Computed values

compound, space group, system, method, remark, "equilibrium activation energy of diffusion by Ni vacancies, from its most stable site (Ni-rich) [eV]", "equilibrium activation energy of diffusion by Ni vacancies, from its most stable site (Si-rich) [eV]"
Ni3Si, Pm-3m, "K impurity, rich limits from the elemental reference phases or the onset of spontaneous vacancy formation, neglecting secondary compound phases", DFT-r2SCAN, this method missed its lab check; this route is in doubt, 4.02, 1.49